Simulation summary

* Fm-3m Ag(111) on R-3m MgAl2Se4(0001): r2SCAN+rVV10 shortest distance across 3.07 Å, interface dipole 0.777 eV
* Cmcm FeAl6(100) on Pm-3m Na3OCl(110): r2SCAN+rVV10 shortest distance across 1.82 Å, interface dipole 3.75 eV